First-principles data

Mg segregant at the coincidence interface between Ir(111) and β-Si3N4(0001) (one solute atom per 1.60 nm², matched at 25:3 surface cells, rotated by 30°, Si3N4 strained by 3.2% and 3.2%) was studied in r2SCAN meta-GGA (remark: not checked against measurements; an idealized interface, with no sites tried inside the Si3N4; the fracture surfaces are metastable; includes a transfer of charge that parted faces wouldn't have), where its ΔE_seg (free surface) for a solute moving from a bulk Ir substitutional site onto the Si3N4 fracture surface, negative if bound equals -0.94 eV.